Calculated properties

GGA-PBEsol gives a neutral Pt self-interstitial in La₂Pt₃InGa₄ [P4̄m2] (supercell of 30 atoms) an electronic density of states near the Fermi level (within about 0.4 eV) of 0.507 states/eV per atom.
r²SCAN predicts that MoPt3 [I4/mmm] has a V/N of 15.2 Å^3/atom.
HSE gives a (100)-oriented surface of Mg₂CdS₂Se [Cmc2₁] (18.5 Å thick) a CBM depth below vacuum of 3.28 eV.
LDA gives a (110)-oriented surface of CsUAuSe₃ [Cmcm] (4.0 Å thick) a CBM depth below vacuum of 3.65 eV.
r²SCAN predicts that the (110) surface of Hf5Pd3 [P4/mmm] (4.6 Å film) has a WF of 3.91 eV.
HSEsol predicts that the (001) surface of SrAuP [P213] (9.8 Å film) has a computed band gap of 0.60 eV.
GGA-PBEsol predicts that Mg₃AuAg₂ [P4/mmm] has a V/N of 17.5 Å^3/atom.
GGA-PBEsol gives ordered MnCo₄Al₁.₅In₁.₅ [Pm] an electronic density of states near the Fermi level (within about 0.4 eV) of 0.733 states/eV per atom, a spin polarization near the Fermi level of 22.56 %, a maximum local spin moment of 2.989 μ_B and an energy relative to the composition-weighted average of MnCo₄In₃ and MnCo₄Al₃ in their R3̄m forms of 43.27 meV atom⁻¹.